Calculated properties

crystal; symmetry; system; method; mean surface energy [J/m²]; mean tensile surface stress averaged over directions [N/m]
MoP (molybdenum phosphide); I41md, no. 109; (103) slab, terminated by Mo over MoP and, on the other side, terminated by P over MoP; r2SCAN; 1.93; 1.8
HfPtAl; P-62c; (0001) surface, ending in Hf3Pt over Pt and, on the other side, ending in Pt over 3 Al; r2SCAN; 2.14; 2.0
LaRh2ZnSi; P4/nmm; (001) surface, ending in 2 Zn over Rh and, on the other side, ending in Rh over La; r2SCAN; 1.32; 1.2
Er2Rh3Si; R-3m; (01-12) surface, ending in Er over 2 Rh and, on the other side, ending in RhSi over Er; r2SCAN; 1.70; 2.5
Ba2Nb5O9; P4/mmm; (101) surface, ending in half a plane of O over Nb2O2, 2 O and BaNbO and, on the other side, ending in half a plane of O over BaNbO, NbO, BaNbO, 2 O and Nb2O2; r2SCAN; 1.61; 1.4
Y3Ni2In3; P-62m, no. 189; (10-10) slab, terminated by In over Ni and, on the other side, terminated by YIn over In; r2SCAN; 1.22; 1.1
Ca2PtRhO6; C2/m; (001) surface, ending in CaO over O and, on the other side, ending in O over Pt; r2SCAN; 1.68; -0.6
ErMn4Al8; I4/mmm, no. 139; (101) slab, terminated by ErMn2Al2 over Al and, on the other side, terminated by Al over Al and Mn2Al2; r2SCAN; 1.67; 0.1